Simulation summary

crystal; space group; method; heat of formation [eV atom⁻¹]
Ag1 Cu1 Mn1 Te2; Cc, #9; r²SCAN; -0.2
Cd1 K1 Sb1; P63/mmc, #194; r2SCAN+rVV10; -0.5
VF2; I41/amd; r2SCAN+U; -2.9
Na4Co2Ge3O10; C2/m; r2SCAN+U; -1.8